DFT (r2SCAN) gives tetragonal C2 Mo1 Zr1 (#123) a density of states within about 0.2 eV of the Fermi level of 0.394 states/eV per atom and a mean Fermi velocity of 6.722 10⁵ m/s. DFT (PBEsol) gives VMo3P4 (Pmm2) (+2% uniaxial strain along [001]) a density of states within about 0.2 eV of the Fermi level of 0.568 states/eV per atom. DFT (PBE) gives beta-titanium a density of states within about 0.2 eV of the Fermi level of 2.161 states/eV per atom and a mean Fermi velocity of 3.106 10⁵ m/s. DFT (PBE) gives rhombohedral Ni1 Si4 Zr1 (#166) a density of states within about 0.2 eV of the Fermi level of 0.267 states/eV per atom.